DFT results

TlSnVI6 (P312) | r2SCAN+U+rVV10 | density of states effective mass for electrons 4.3 m_e | effective conduction band density of states (300 K) 2.3e+20 cm^-3 | energy offset of the next same-spin conduction band 2.02 eV | m_h* 5.1 m_e | density-of-states mass m_d* for holes 7.1 m_e | effective density of states in the valence band at 300 K 4.7e+20 cm^-3
Cu2Ti (I4/mmm, tetragonal) | r2SCAN | unscreened Drude plasma frequency ħω_p 2.88 eV | minimum unscreened ħω_p over polarizations 2.06 eV | lowest plasmon frequency 13.74 eV | solar absorptance at zero transmittance 47 % | daylight transmission at 10 nm thickness 24 % | width of the energy range where the principal components of Re ε differ in sign 0.00 eV
CoRh3Sb4 (Pm) | r2SCAN | average partial charge on cobalt by Bader partitioning -0.04 e | average partial charge on rhodium by Bader partitioning -0.51 e | average partial charge on antimony by Bader partitioning 0.40 e
GaPb2LiCl6 (R3, rhombohedral) | r2SCAN+rVV10 shifted to the HSE06 gap | long-wavelength refractive index 2.02 | optical dielectric constant 4.08 | n at 589 nm 2.10 | Δn (long-wavelength limit) 0.022 | birefringence (λ = 589 nm) 0.022 | reciprocal dispersive power 18